{"formula": "(010) orthorhombic W₃NbTa₂ surface", "sg": "No. 65", "case": "13.6 Å film", "xc": "GGA-PBEsol", "γ_surf [J/m^2]": 3.1}
{"formula": "(110) tetragonal CuTiHf surface", "sg": "No. 129", "case": "4.3 Å film", "xc": "HSE", "remark": "doubtful: it includes the strain energy of another functional's geometry", "γ_surf [J/m^2]": 2.0}
{"formula": "Ti5WGe2Si2", "sg": "Cmmm", "case": "(100) surface, 3.5 Å film", "xc": "r2SCAN+SOC", "γ_surf [J/m^2]": 1.8}
{"formula": "(101) tetragonal CuSr₂ surface", "sg": "No. 140", "case": "5.1 Å film", "xc": "r²SCAN", "γ_surf [J/m^2]": 0.4}